Calculated properties

- LiCa4AuSi2 (I4/mcm), (411) surface: r2SCAN meta-GGA surface energy 0.70 J/m²